Computed values

Task: estimate the HSEsol result for a sheet of GeBiInSe4 (remark: doubtful).
Answer: IP 6.1 eV

Q: What does HSE06@PBE give for the tungsten molybdenum telluride WMo3Te8 (P-6m2) (under uniaxial strain of +2% in the [0001] direction)?
A: The computed direct band gap is 1.501 eV.